- B8 AlAs, uniaxial strain ∥ [0001]: +2%, transverse dimensions constant: GFN1-xTB (tight binding) (remark: doubtful: it relaxed to a cell whose proportions differ from the given one's by over 8%) minimum optical phonon frequency ω_min at the Γ point (imaginary modes negative) 105.6 cm⁻¹
- Mg2C3 (C2/m): optPBE-vdW minimum optical phonon frequency ω_min at the Γ point (imaginary modes negative) 226.4 cm⁻¹
- ZnCa2O3 (P-3m1, trigonal): rigid-ion Morse (force field) minimum optical phonon frequency ω_min at the Γ point (imaginary modes negative) 80.19 cm⁻¹
- Rb2CaMgF6 (Fm-3m): SevenNet-l3i5+D3(BJ) (machine-learned potential) minimum optical phonon frequency ω_min at the Γ point (imaginary modes negative) 71.21 cm⁻¹